Simulation summary

- CuNiAuO4 in Imma: r2SCAN+U avg. Bader vol. (Cu) 12.5 Å³, avg. Bader vol. (Ni) 8.6 Å³, avg. Bader vol. (Au) 12.7 Å³, avg. Bader vol. (O) 11.2 Å³
- In2V2O7 in Cm: r2SCAN+U elastic stiffness C46 7.2 GPa
- tetragonal MnFeAl in I4mm: r²SCAN Mn 3d PDOS at E$_{F}$ (states/eV/Mn atom) 0.79, Fe 3d PDOS at E$_{F}$ (states/eV/Fe atom) 1.82, Al 3p PDOS at E$_{F}$ (states/eV/Al atom) 0.26
- tetragonal Ca$_{2}$ScAu$_{4}$Ga$_{3}$ in P$\bar{4}$m2: r²SCAN atomic volume 21.0 Å³ per atom
- TiCrFeAl in F-43m: r²SCAN calculated minimum vertical gap between the valence and conduction bands 0.93 eV
- tetragonal Nb$_{2}$NiCu in P4/mmm: r²SCAN electron occupation of the 4d subshell per niobium atom 4.4, barycentre of the filled part of the Nb 4d band referenced to the Fermi energy -2.34 eV, electron occupation of the 3d subshell per nickel atom 8.8, barycentre of the filled part of the Ni 3d band referenced to the Fermi energy -2.09 eV, electron occupation of the 3d subshell per copper atom 9.6, barycentre of the filled part of the Cu 3d band referenced to the Fermi energy -3.55 eV
- HfFeCoB2 in I-4m2: r²SCAN net magnetization 0.62 μB per atom
- Na4NpO4 in C2/m: r²SCAN NN Np–O separation 2.19 Å, NN Na–O separation 2.30 Å
- orthorhombic Y$_{4}$BiTe$_{3}$ in Cmmm: r2SCAN+rVV10 barycentre of the filled part of the Te 5s band referenced to the Fermi energy -12.98 eV, electron occupation of the 5p subshell per tellurium atom 4.5, barycentre of the filled part of the Te 5p band referenced to the Fermi energy -4.69 eV
- rhombohedral CrSiTe$_{3}$ in R$\bar{3}$: r2SCAN+rVV10 electric field gradient V$_{zz}$ at Te 36.2 ×10²¹ V/m², quadrupole asymmetry parameter for tellurium 0.31
- tetragonal ordered K$_{0.5}$Li$_{0.5}$F in P4/nmm: r²SCAN electron effective mass for density of states calculations 0.62 m_0, effective conduction band density of states (300 K) 1.2e+19 per cm³, spacing of the two lowest CBs 1.68 eV, m$_{h}$ 2.3 m_0, density-of-states mass m$_{d}$* for holes 9.5 m_0, effective density of states in the valence band at 300 K 7.4e+20 per cm³
- CsCdUBr6 in P312: r2SCAN+U shifted to the HSE06 gap refractive index for 589 nm light polarised normal to the c axis 1.85, RI at 589 nm (along c) 1.78